Calculated properties

* Pb15CuS48 (Cm): r²SCAN+rVV10 formation energy from the elements -0.23 eV per atom
* telluronevskite (Bi3TeSe2): DFT-HSE06 formation energy from the elements -0.29 eV per atom
* GaSbO4 (Cmmm): r²SCAN+rVV10 formation energy from the elements -1.85 eV per atom
* Sc7Ni2Te2 (Imm2): r²SCAN+rVV10 formation energy from the elements -0.70 eV per atom
* La2MgMoO6 (P-1): DFT-r2SCAN formation energy from the elements -3.13 eV per atom
* Co15AgB16 (Cm): DFT-r2SCAN formation energy from the elements -0.18 eV per atom
* Ba3Al5 (P6_3/mmc), spin polarization neglected: DFT-r2SCAN formation energy from the elements -0.29 eV per atom
* Ca16Cr15NbO48 (P-1): r²SCAN+U formation energy from the elements -2.70 eV per atom